Compound, Space group, System, expt., Theory, Remark, Result
rhombohedral ordered Mg0.5Zn0.5HfPt2 (10-10) surface, "R-3m, #166", 6.5-Å-thick slab, -, HSE06, doubtful: it includes the strain energy of another functional's geometry, surface energy per unit area 1.62 J m⁻²
Cd6MgZnS6Se2, Fmm2, -, -, HSE06, -, D_calc 4.590 g cm⁻³; mean distance to the closest neighbouring atom 2.504 Å; cell length a 8.288 Å; lattice parameter b 8.288 Å; cell parameter along the c axis 23.48 Å; Zn–neighbour distance averaged over the 4 closest atoms 2.383 Å
C15 Rh2Lu, -, -, -, HISS, -, electronic DOS in a window of about ±0.4 eV centered on the Fermi energy 0.504 states/eV per atom
monoclinic Zn2Ca3Ge4 (110) surface, "C2/m, #12", 11.7-Å-thick slab, -, HSEsol, -, electronic DOS in a window of about ±0.2 eV centered on the Fermi energy 0.224 states/eV per atom
W3Si5C8, Cm, "Ga substituting for Si (site 5 of 5), 1 in 10", -, WC, doubtful: it includes the strain energy of another functional's geometry, ΔE_sub 1.43 eV
InGa4P4As, Imm2, "Sn substituting for Ga (site 3 of 4), 1 in 12", -, r2SCAN+SOC, -, calculated widest gap in the density of states around EF 1.166 eV; calculated electronic gap between occupied and empty levels 0.000 eV
tetragonal magnesium chromite, "I4_1/amd, #141", "Pt on the Cr site, 1 of 8 replaced", -, PBEsol, "doubtful: the moment doesn't fit the electron count, so bands are partly filled on this k-mesh", net μ_spin per cell 2.158 μ_B; maximum site-projected spin moment 2.709 μ_B
Rh5Ge3, -, "(100) slab, about 14 Å thick, with gold in place of the outermost rhodium", -, r2SCAN-L, -, WF 4.53 eV
orthorhombic V3B3C, "Cmcm, #63", -, -, r2SCAN-L, -, calculated energy band gap 0.00 eV
monoclinic AgAuPd, "C2, #5", -, -, PBEsol, -, enthalpy of formation -0.10 eV/atom
monoclinic RuBa2O2Se2 (010) surface, "C2/m, #12", 4.0-Å-thick slab, -, HSE12s, -, maximum site-projected spin moment 1.301 μ_B
cubic Sr3GeO5, "P-43m, #215", "neutral Ge vacancy defect, 36-atom supercell, referenced to the pure elements", -, PBEsol, -, formation energy 10.25 eV
hexagonal Al3RhTa2, "P6_3/mmc, #194", "Nb on the Ta site, 1 of 12 replaced", -, r2SCAN-L, doubtful: it includes the strain energy of another functional's geometry, ΔE_sub -0.15 eV
BaMgBiH, P3m1, "(11-20) surface, 12.0 Å film", -, HSE06, -, calculated energy band gap 1.76 eV
NaTi2O4, Fd-3m, "neutral Ti vacancy, 28-atom cell, from the pure elements", -, LDA, doubtful: it includes the strain energy of another functional's geometry, formation energy 3.97 eV
Ti7WO16, P1, -, -, PBEsol, doubtful, V/N 9.7 Å³ per atom
cubic GaCoRuZr (110) surface, "F-43m, #216", 10.8-Å-thick slab, -, LDA, -, WF 4.45 eV
monoclinic ordered RuGe0.5Si0.5 (001) surface, "P2_1, #4", 9.5-Å-thick slab, -, LAK, -, ionization energy 4.53 eV
trigonal NiPd2Te6, "P-31m, #162", "neutral Pd vacancy defect, 27-atom supercell, referenced to the pure elements", -, rev-vdW-DF2, doubtful: it includes the strain energy of another functional's geometry, formation energy 1.42 eV
monoclinic ordered Au2Zn0.5Hg0.5GeS4, "Pm, #6", -, -, rMS-RPBEl, doubtful: it includes the strain energy of another functional's geometry, enthalpy of formation -0.07 eV/atom
tetragonal AlRu4Ta3 (110) surface, "P4/mmm, #123", 8.6-Å-thick slab, -, r2SCAN+SOC, -, WF 4.66 eV
Mg2LaAs2, P-3m1, "Sr substituting for La, 1 in 9", -, r²SCAN, -, electronic DOS in a window of about ±0.4 eV centered on the Fermi energy 0.322 states/eV per atom
Zr6SnBi2, P31m, "neutral Zr vacancy (4-fold site), 27-atom cell", -, LDA, -, electronic DOS in a window of about ±0.4 eV centered on the Fermi energy 0.741 states/eV per atom
trigonal Ag2SrTe2 (11-20) surface, "P-3m1, #164", 11.6-Å-thick slab, -, vdW-DF-C09, -, ionization energy 4.32 eV
HfZrPd2Ge2, Cm, -, -, PBEsol, -, V/N 17.2 Å³ per atom
monoclinic ordered Hf0.25Zr0.75Se0.25Te1.75, "Pm, #6", "S on the Te site (site 5 of 7), 1 of 14 replaced", -, r²SCAN, -, electronic DOS in a window of about ±0.4 eV centered on the Fermi energy 0.196 states/eV per atom
orthorhombic Ba4P2O (110) surface, "Cmce, #64", 16.2-Å-thick slab, -, r²SCAN, -, CBM depth below vacuum 1.28 eV
Hf3Zr2SSe9, P3m1, "neutral Hf-on-Zr antisite (site 2 of 2), 45-atom cell", -, r2SCAN+D3(BJ), -, average outward relaxation of the first-neighbor shell around the defect -0.019 Å; maximum displacement of a host atom from its unrelaxed position 0.020 Å
cubic AlTa4S8, "F-43m, #216", "Br on the S site (3-fold site), 12.5% Br-doped", -, LDA, -, electronic DOS in a window of about ±0.4 eV centered on the Fermi energy 0.245 states/eV per atom
hexagonal SnCu3, "P6_3/mmc, #194", -, "SnCu3 (orthorhombic Cu3Ti type, Pmmn): formation enthalpy = -32.8 kJ/mol", PET-MAD-S 1.6 (machine-learned potential), -, enthalpy of formation 0.03 eV/atom
hexagonal FeMn (11-20) surface, "P-6m2, #187", 4.9-Å-thick slab, -, PBEsol, doubtful, net magnetization 0.33 Bohr magnetons per atom
tetragonal USbS, "P4/nmm, #129", -, -, PBEsol+SOC, -, electronic DOS in a window of about ±0.2 eV centered on the Fermi energy 1.349 states/eV per atom; maximum site-projected spin moment 1.879 μ_B; max. abs. orbital moment on a single atom 2.350 μ_B